Calculated properties

4H-silicon carbide (No. 186), complex formed by a silicon antisite on the carbon site and a scandium-for-silicon substitution (Si_C–Sc_Si), 4H polytype, charge 0, spin 1/2, on the quasi-cubic site of C and the quasi-cubic site of Si, about C3v symmetry, nucleus: C with 4 Si at 1.86 to 1.89 Å, 3.18 Å from the atom with the most spin, mean of 6 alike; hybrid DFT (HSE06); smallest-magnitude principal component of the carbon-13 HFC tensor: -1.00 MHz; principal ¹³C hyperfine coupling constant of intermediate magnitude: -1.29 MHz; ¹³C hyperfine principal value A_zz (largest in magnitude): -1.72 MHz; core-polarization contribution to the ¹³C isotropic hyperfine coupling constant: 0.04 MHz
C (carbon) (No. 227), germanium–vacancy pair (V_C–Ge_C), charge -1, spin 1/2, about C2h symmetry, nucleus: C with 3 C at 1.51 to 1.54 Å and 1 Ge at 2.00 Å, 2.74 Å from the atom with the most spin, mean of 2 alike; hybrid DFT (HSE06); smallest-magnitude principal component of the carbon-13 HFC tensor: -12.4 MHz; principal ¹³C hyperfine coupling constant of intermediate magnitude: -12.7 MHz; ¹³C hyperfine principal value A_zz (largest in magnitude): -16.1 MHz; core-polarization contribution to the ¹³C isotropic hyperfine coupling constant: 1.35 MHz